{"compound": "ordered TlBr0.6I0.4", "space_group": "C2/m, no. 12", "method": "PET-OMAD-S (machine-learned potential)", "enthalpy of formation [eV atom⁻¹]": -0.79}
{"compound": "O4 Pt1 Sn1", "space_group": "I4_1md, no. 109", "method": "HSE06 hybrid DFT", "enthalpy of formation [eV atom⁻¹]": -1.08}